DFT results

Calculations on the band of the rock of CH3 bonded to N (the 4th highest in wavenumber of 4 such; 3 modes per cell) at the reacting site after the step Hf-O-H* + SiH(NMe2)3 → Hf-O-SiH(NMe2)2* + HNMe2 (earlier: HfCl4 binds at O-H and loses Cl as HCl, then H2O replaces the grafted group's Cl with OH, releasing HCl (three times)) on OH-terminated α-cristobalite SiO₂(101) with 4.9 single Si-OH groups per nm² (1.6 nm² surface cell) with PBEsol (remark: such values missed their lab check in r2SCAN+rVV10; the product may have lower forms) yield a harmonic wavenumber (intensity-weighted mean) of 1053 cm-1.